According to GGA-PBEsol, the band of the bend of NH bonded to three Al (the lower in wavenumber of 2 such; 3 modes per cell) at the reacting site before the step O-H* + MoO2Cl2 → O-MoO2Cl* + HCl on (101̄0) surface of AlN with one OH group bonded to each outermost aluminum and one hydrogen atom to each outermost nitrogen (0.9 nm² cell) (remark: not checked against measurements; rough, from few k-points) has an infrared intensity (per cell, summed over both in-plane directions) of 930 km/mol.